First-principles data

RPBE on r2SCAN geometries predicts that Si vacancy (V_{Si}) diffusion in nickel monosilicide in Pnma, #62 (diffusion of a constituent element, unit-cell axis lengths b < a < c) (remark: not checked against measurements; activation energies built on it missed their lab check) has a migration energy along [010] of 1.25 eV and an upper bound on the migration barrier for three-dimensional diffusion of 1.40 eV.